We ran r2SCAN+rVV10 on HoNa3I6 in C2, no. 5 and found that its bulk elastic modulus is 13 GPa.